First-principles data

Ti3In2Se6 in C2/m, No. 12 by DFT (r2SCAN) → near-Fermi-level density of states (DOS, window half-width ≈ 0.4 eV) 0.630 states/eV per atom
BiRu2AlO6 in R3, No. 146 by DFT (r2SCAN) → near-Fermi-level density of states (DOS, window half-width ≈ 0.4 eV) 0.379 states/eV per atom, spin polarisation near the Fermi level -87.03 %, maximum local spin moment 0.815 μB
HfPt3Pd4 in C2/m, No. 12 by hybrid DFT (HSE06) → near-Fermi-level density of states (DOS, window half-width ≈ 0.4 eV) 0.532 states/eV per atom
HfCoGe2 in P4/nmm, No. 129 by rev-vdW-DF2 → near-Fermi-level density of states (DOS, window half-width ≈ 0.4 eV) 0.536 states/eV per atom
TiAu4 in I4/m, Hf substituting for Au, 6.25% Hf by DFT (PBEsol) → near-Fermi-level density of states (DOS, window half-width ≈ 0.4 eV) 0.703 states/eV per atom
Mg6CuGa2 in P-62m, No. 189, neutral Ga antisite on the Mg site (12-fold site), supercell size: 27 atoms by DFT (r2SCAN) → near-Fermi-level density of states (DOS, window half-width ≈ 0.4 eV) 0.358 states/eV per atom
Sn3Sb4 in C2/m, No. 12, Ga at the Sn position (site 1 of 3), 1 out of 18 by optB88-vdW → near-Fermi-level density of states (DOS, window half-width ≈ 0.4 eV) 0.382 states/eV per atom
VW2B2 in P4/mbm, C substituting for B, 1 in 12 by MS0 → near-Fermi-level density of states (DOS, window half-width ≈ 0.4 eV) 0.422 states/eV per atom
Ir3Rh2 in I4/mmm, No. 139, Cu at the Rh position, 1 out of 10 by DFT (r2SCAN) → near-Fermi-level density of states (DOS, window half-width ≈ 0.4 eV) 1.057 states/eV per atom
Hf5Ga2N3 in R-3m, No. 166 by DFT (PBEsol) → near-Fermi-level density of states (DOS, window half-width ≈ 0.4 eV) 0.340 states/eV per atom
Ta3Nb4C7 in R-3m, No. 166, Ti at the Ta position (site 2 of 2), 16.7% Ti substitution by optPBE-vdW → near-Fermi-level density of states (DOS, window half-width ≈ 0.4 eV) 0.347 states/eV per atom
Cs2RbTiF6 in I4/m, No. 87, O at the F position (6-fold site), 1 out of 18 by DFT (r2SCAN) (remark: doubtful: the run may have ended in a false, metastable or unconverged electronic or spin state) → near-Fermi-level density of states (DOS, window half-width ≈ 0.4 eV) 0.258 states/eV per atom, spin polarisation near the Fermi level 87.32 %